Simulation summary

Q: What does ωB97X-D3(BJ) give for gaseous Ti(OMe)4(SMe2)⁻ (doublet, anion of: (dimethyl sulfide)tetramethoxotitanium)?
A: The q_Hirshfeld(Ti) is 0.40 e, the lowest net charge (Hirshfeld) on an individual methoxido ligand is -0.38 e, the highest Hirshfeld charge on a methoxy ligand is -0.37 e, the summed Hirshfeld atomic charges of the dimethyl sulfide ligand is 0.08 e, the spin population (Hirshfeld) of the titanium atom is 0.89 and the lowest single-ligand methoxide spin population (Hirshfeld analysis) is 0.01.

Q: What does ωB97X-D3(BJ) give for gaseous TiCl3(hmds)⁻ (doublet, anion of: (bis(trimethylsilyl)amido)trichlorotitanium)?
A: The q_Hirshfeld(Ti) is 0.34 e, the Hirshfeld charge on each Cl atom is -0.29 e, the stockholder charge on the hexamethyldisilazide ligand is -0.44 e, the spin population (Hirshfeld) of the titanium atom is 0.89, the Hirshfeld spin population per Cl atom is 0.03 and the Hirshfeld spin population on the bis(trimethylsilyl)amido ligand is 0.03.